Within rev-vdW-DF2, Pb2Sc2Se5 (P3m1, no. 156) (P3m1 order with 29% unlike pairs) is found to have a volume of 26.2 Å³ per atom.